First-principles data

At the r2SCAN level, the (100) surface of TiNi8 (space group I4/mmm) (11.1 Å film) shows an E_surf of 2.63 J m⁻².